First-principles data

gaseous GaO(OH)⁻ (doublet, anion of: hydroxooxogallium) was studied in ωB97X-D3(BJ), where its shortest centre–ligand Ga–O bond distance equals 1.728 angstrom, its maximum centre-to-ligand Ga–O distance equals 1.885 angstrom and its bond angle ∠(O–Ga–O) equals 123 deg.
The reaction O-H* + TiCl4 → O-TiCl3* + HCl on amorphous TiO2 with 4.1 OH per nm² (1.46 nm² cell) was studied in optB88-vdW//r2SCAN+rVV10 (remark: r2SCAN+rVV10 missed its lab check on barriers; a higher saddle may lie on the way; one patch of a glass that a learned potential made; the adsorbed molecule has a nearly broken bond), where its energy barrier with respect to the adsorbed state equals 0.43 eV.
Within PBEsol + Boltzmann transport with a constant mean free path, SrPtIn (Pnma) (r2SCAN structure, axes b < a < c) (remark: the same calculation in r2SCAN missed its lab check; so anisotropic that a polycrystal's value can lie far from the mean) is found to have an apparent carrier conc. n_Hall at 295 K (from magnitude of avg. RH) of 11.2 ×10²² cm⁻³ and a Hall mobility at 295 K normalized to a 1 nm mean free path of 0.302 cm²/(V s).
Within scalar-relativistic r2SCAN, an isolated pair of neutral Ne and Xe atoms (lowest electronic state found, spin-unrestricted) is found to have a 2M_S at R = 0.5 Å of 2, a 2M_S at R = 0.6 Å of 0.00, a 2M_S at R = 0.7 Å of 0.00, a 2M_S at R = 0.8 Å of 0.00, a 2M_S at R = 0.9 Å of 0.00 and a 2M_S at R = 1 Å of 0.00.
The reaction O-H* + GaMe3 → O-GaMe2* + CH4 (first ligand exchange) on hydroxylated ZrO₂ (monoclinic) (1̄11), 4.5 bridging OH/nm^2 (slab model with a 1.33 nm² lateral cell) was studied in r2SCAN+rVV10 (remark: this method missed its lab check on barriers), where its activation energy with respect to the adsorbed reactant equals 0.96 eV, its apparent barrier referenced to separated reactants equals -0.40 eV and its reverse barrier from the adsorbed products equals 0.92 eV.
one HF on free-standing 1L h-BN with a ring hexavacancy (6 edge atoms, one H each) was studied in transition-state theory on r2SCAN+rVV10 (remark: not checked against measurements; rough, by a factor of ten or more; no tunnelling), where its base-10 logarithm of the membrane-crossing rate per opening in s⁻¹ from the gas phase at 1 bar and 25 °C equals -3.2, its log10 of the permeation rate prefactor (s⁻¹ per pore, from the gas phase at 1 bar, 25 °C) equals 4.6, its base-10 logarithm of the membrane-crossing rate per opening in s⁻¹ from the gas phase at 1 bar and 400 °C equals 1.5 and its log10 of the permeation rate prefactor (s⁻¹ per pore, from the gas phase at 1 bar, 400 °C) equals 4.9.
Ga-site B neighboring a missing Ga atom in hexagonal gallium mononitride (defect charge -2, electron spin 1/2, point symmetry ~C1) was studied in DD-PBE0 on HSE06 geometries, where its total spin-up minus spin-down population of the B atoms equals -0.01 electrons, its total spin-up minus spin-down population of the Ga atoms equals 0.00 electrons and its total spin-up minus spin-down population of the N atoms equals 1.01 electrons.
H2O adsorbed on a full inhibitor layer of acetylacetone (enol) (bound by Hacac + OH* → C5H7O2* + H2O; 2.8 per nm²) on Cu2O(100) with 5.6 bridging OH per nm² (a model of copper's native oxide) (1.43 nm² cell) was studied in r2SCAN+rVV10 (remark: this method missed its lab check on layers' densities and losses), where its adsorption energy for molecular (undissociated) adsorption, negative if favorable equals -0.54 eV.
The reaction [CHO2]* + HfCl4 → Cl* + [CHO2]HfCl3 at a full inhibitor layer of HCOOH (bound by HCOOH + OH* → CHO2* + H2O; 4.1 per nm²), less one molecule per cell, on non-crystalline SiO₂ with 4.1 surface OH groups per square nanometer (1.45 nm² of surface per supercell) was studied in r2SCAN+rVV10 (remark: not checked against measurements; an unconfirmed saddle; one patch of a glass that a learned potential made; the slab has a lower form), where its transition-state energy referenced to the reactants at infinite separation equals -0.38 eV and its energy barrier with respect to the adsorbed state equals 0.81 eV.
atomic I adsorbed on Si-terminated CoSi2(111) was studied in RPBE//rev-vdW-DF2 (remark: the same calculation in rev-vdW-DF2 missed its lab check on binding energies), where its ΔG of adsorption at 200 °C and a pressure of 10 Pa, harmonic adsorbate model equals -0.99 eV, its ΔG of adsorption at 300 °C and a pressure of 10 Pa, harmonic adsorbate model equals -0.78 eV and its ΔG of adsorption at 400 °C and a pressure of 10 Pa, harmonic adsorbate model equals -0.58 eV.
a Si dangling bond (backed by three C) with N in place of the Si near the interface of Al2O3 on 4H-SiC(0001) (0.9 Å into the 4H-SiC from interface 1, the Si face, (0001), of 4H-SiC against Al2O3) was studied in HISS (remark: one site in one model; not checked against measurements), where its passivation reaction energy (negative if exothermic) exchanging atoms with N2 molecules and Si (Fermi level at mid-gap of 4H-SiC) equals 3.43 eV.
the reaction CH3C(CH2)CH2* → CH3C(CH)CH2* + H* on Al/Rh-terminated RhAl(110) was studied in optB88-vdW//rev-vdW-DF2 (remark: the same calculation in rev-vdW-DF2 missed its lab check), where its intrinsic activation energy of the surface step, from the adsorbed reactant equals 0.93 eV.
Tetrakis(dimethylamido)hafnium adsorbed on a full inhibitor layer of ethanol (bound by EtOH → C2H5O* + ½ H2; 5.9 per nm²) on clean molybdenum (110) surface (1.54 nm² of surface per supercell) was studied in r2SCAN+rVV10, where its shortest hafnium–hydrogen distance, from the molecule to an inhibitor equals 3.30 angstrom, its Hf height of the precursor above the pristine layer's top heavy atom equals 3.4 angstrom and its Q_Bader(adsorbate) equals 0.01 e.
Within r2SCAN+rVV10, perovskite SrTiO₃ with 1 Sr replaced by La and 1 Ti by Al in a supercell of 4 formula units (lowest arrangement found, (111) film at -2% biaxial strain, space group P1, pseudocubic axes a ≤ b ≤ c) (remark: this method missed its lab check; for one orientation of the dopants; the cell is polar, so this may be a frozen ferroelectric's response; r2SCAN+rVV10 missed a lab check of how strain shifts anatase's soft mode; omits the quantum motion that keeps real SrTiO3 non-polar) is found to have a soft TO mode frequency for E ∥ a of 178 cm⁻¹, a frequency of the soft mode polarized along b of 121 cm⁻¹, a soft-mode wavenumber along c of 191 cm⁻¹, a soft-mode fraction of the ionic dielectric constant along a of 0.27, a ratio of the soft-mode dielectric strength to the ionic permittivity along b of 0.14 and a Δε_soft/ε_ion along c of 0.47.
Within PBEsol, the band of the C-N stretch of NH bonded to C and Hf (mixed with the bend of CH bonded to two C; one mode per cell) at the reacting site after the step OH* + aniline → NHPh* + H2O on (1̄11) facet of monoclinic HfO₂ hydroxylated to 2.3 terminal and 2.3 bridging OH sites per nm² (computational cell 1.3 nm² in area) (remark: not checked against measurements; the product may have lower forms) is found to have an infrared intensity I⊥ (per cell, field perpendicular to the surface plane) of 25 km/mol.
Within ωB97M-V//ωB97X-D3(BJ), gaseous Si(OMe)3(OAc) (name: (acetato)trimethoxysilane) (remark: the ion is at best metastable) is found to have a r_rms (added-electron orbital, anion at its optimized geometry) of 1.6 angstrom.
A monovacancy neighboring O at an interstitial site in diamond cubic elemental silicon (Fd3̄m, #227) (total spin moment of 1 μB in the +1 charge state and 0 μB in the 0 charge state) was studied in HSE06 (remark: a lower electronic state was found; one vibration describes it poorly; such barriers missed their lab check, and real ones can be far lower), where its Eb,p (classical, CC diagram, q = 0 before capture) equals 0.11 eV.
Within RPBE//rev-vdW-DF2, the CH₃C(CH₂)NC(CH₃)N* fragmentation step giving CH₃C(CH₂)N* + CH₃CN* on an Cu(111) slab (remark: not checked against measurements) is found to have a ΔE_rxn (species adsorbed separately) of 0.66 eV.
Within r2SCAN+rVV10//rev-vdW-DF2, the reaction RhCp(CO)2* + O* → RhCp(CO)* + CO2* on Rh(111) (remark: the same calculation in rev-vdW-DF2 missed its lab check; a lower path, on which other bonds change too, may exist; the slab's lower magnetic state isn't used) is found to have an E_act vs. separately adsorbed reactants of 1.41 eV.
selenium diffusion in bulk face-centered cubic silver was studied in PBEsol (remark: the same calculation in r2SCAN missed its lab check), where its Qd, including any defect formation equals 1.47 eV.
the reaction SiIN(CH3)2* → SiN(CH3)2* + I* on Si-terminated C54-TiSi2(111) was studied in harmonic transition-state theory on optB88-vdW//rev-vdW-DF2 (remark: the same calculation in rev-vdW-DF2 missed its lab check on barriers), where its decadic logarithm of the forward rate coefficient in s⁻¹ at 200 °C equals 9.6, its decadic logarithm of the forward rate coefficient in s⁻¹ at 300 °C equals 10.4, its decadic logarithm of the forward rate coefficient in s⁻¹ at 400 °C equals 10.9 and its log10 kb (s⁻¹ per site, unit coverages) at 300 °C equals 10.5.
Within transition-state theory on rev-vdW-DF2//r2SCAN+rVV10 (no better than guessing on published processes), the initial uptake of AlCl3 after the inhibitor (dimethylamino)trimethylsilane (100 Pa; a layer with a one-molecule gap in each cell wherever it stays) on bare Ru(0001) vs. a-SiO₂ (4.1 OH/nm²) (precursor partial pressure 10 Pa) (remark: this method missed its lab check on sticking probabilities; first steps on ideal surfaces, not a film's selectivity; one patch of a glass that a learned potential made; the reference surface relaxed to a lower form; the slab has a lower form; this approach missed its lab check on selectivity; uptake on Ru(0001) may be too high; uptake on SiO2 may be too high) is found to have a log10 of the uptake rate ratio of Ru(0001) to SiO₂ at 150 °C of 0.0 and a log10 of the uptake rate ratio of Ru(0001) to SiO₂ at 250 °C of 0.0.
Within PBE0-D3(BJ)//ωB97X-D3(BJ), the reaction ReS₃(g) → ReS₂(g) + S(g) (remark: not checked against measurements) is found to have a 0 K bond dissociation energy of 4.90 eV.
Within r2SCAN+rVV10, a substrate-free film of 7 cation layers cut parallel to (0001) from a wurtzite-type ZnO crystal (P63mc) (pristine surface) (remark: not checked against measurements) is found to have a layer-averaged cation Bader charge (cation layer 1, numbered from the positive face of the polarisation) of 1.10 e, a layer-averaged cation Bader charge (cation layer 2, numbered from the positive face of the polarisation) of 1.25 e, a layer-averaged cation Bader charge (cation layer 3, numbered from the positive face of the polarisation) of 1.27 e, a layer-averaged cation Bader charge (cation layer 4, numbered from the positive face of the polarisation) of 1.27 e, a layer-averaged cation Bader charge (cation layer 5, numbered from the positive face of the polarisation) of 1.27 e and a layer-averaged cation Bader charge (cation layer 6, numbered from the positive face of the polarisation) of 1.29 e.